Computed values

crystal, symmetry, case, functional, result
orthorhombic HZO (HfZrO4), "Cmmm, No. 65", +6.75% shear deformation between [100] and [010], PBE, mean nearest-neighbor separation 2.101 Å; min. Hf–1NN distance 2.099 Å; longest Hf–neighbour distance in the first coordination sphere 2.101 Å
monoclinic ZrSi5N8, "Pm, No. 6", same cell size and shape as GeSi5N8, PBE, mean nearest-neighbor separation 1.728 Å; average nearest-neighbor distance at the 4-coordinate Zr site 1.958 Å
trigonal SnSeTe, "P-3m1, No. 164", same cell size and shape as MoSeTe, rVV10, mean nearest-neighbor separation 2.880 Å; average nearest-neighbor distance at the 6-coordinate Sn site 2.970 Å
tetragonal SnCdO2, "P4/nmm, No. 129", same cell size and shape as SnGeO2, rev-vdW-DF2, mean nearest-neighbor separation 2.197 Å; average nearest-neighbor distance at the 4-coordinate Cd site 2.167 Å
tetragonal MgCu6Zn, "P4/mmm, No. 123", "+1.6% (110) biaxial strain, out-of-plane dimension fixed", r2SCAN, mean nearest-neighbor separation 2.590 Å; min. Cu–1NN distance 2.584 Å; longest Cu–neighbour distance in the first coordination sphere 2.678 Å
NbW3Se4Te4, Pm, +1.5% shear strain between [010] and [100], PBE+D3(BJ), mean nearest-neighbor separation 2.611 Å; min. Te–1NN distance 2.720 Å; longest Te–neighbour distance in the first coordination sphere 2.762 Å
monoclinic InGaPSb, "Pm, No. 6", "-2.25% strain along [100], no Poisson relaxation", PBEsol, mean nearest-neighbor separation 2.487 Å; min. Sb–1NN distance 2.582 Å; longest Sb–neighbour distance in the first coordination sphere 2.746 Å
trigonal BaCa2Sb2, "P-3m1, No. 164", same cell size and shape as BaCa2Bi2, LDA, mean nearest-neighbor separation 3.222 Å; average nearest-neighbor distance at the 7-coordinate Sb site 3.348 Å
Au3Ag2Sn, C2/m, "-1.5% biaxial strain in the (001) plane, other dimensions held", r2SCAN, mean nearest-neighbor separation 2.837 Å; min. Ag–1NN distance 2.833 Å; longest Ag–neighbour distance in the first coordination sphere 3.518 Å
rhombohedral lithium hexafluoroarsenate (LiAsF6), "R-3, No. 148", "+3% (10-10) biaxial strain, out-of-plane dimension fixed", PBE, mean nearest-neighbor separation 1.812 Å; min. F–1NN distance 1.774 Å; longest F–neighbour distance in the first coordination sphere 1.776 Å
LaCeLi2Sn2, P-6m2, on the lattice of LaCeCu2Sn2, PBEsol, mean nearest-neighbor separation 2.822 Å; average nearest-neighbor distance at the 3-coordinate Li site 2.613 Å
orthorhombic Ti3HfCN3, "Amm2, No. 38", "+2.25% (100) biaxial strain, out-of-plane dimension fixed", PBE, mean nearest-neighbor separation 2.179 Å; min. N–1NN distance 2.185 Å; longest N–neighbour distance in the first coordination sphere 2.295 Å
tetragonal HfTiSiGeO8, "I-4m2, No. 119", same cell size and shape as HfZrSiGeO8, LDA, mean nearest-neighbor separation 1.765 Å; average nearest-neighbor distance at the 8-coordinate Ti site 2.150 Å
rhombohedral Hf2PtNiSn2, "R3m, No. 160", "+1.5% (0001) biaxial strain, out-of-plane dimension fixed", PBEsol, mean nearest-neighbor separation 2.654 Å; min. Pt–1NN distance 2.725 Å; longest Pt–neighbour distance in the first coordination sphere 2.752 Å
Cs2CdSnCl6, P4/mmm, on the lattice of Cs2PbSnCl6, PBEsol, mean nearest-neighbor separation 2.923 Å; average nearest-neighbor distance at the 6-coordinate Cd site 2.724 Å
monoclinic Ga2HgSn, "Cm, No. 8", same cell size and shape as HgPb2Sn, PBEsol, mean nearest-neighbor separation 2.899 Å; average nearest-neighbor distance at the 12-coordinate Ga site 3.183 Å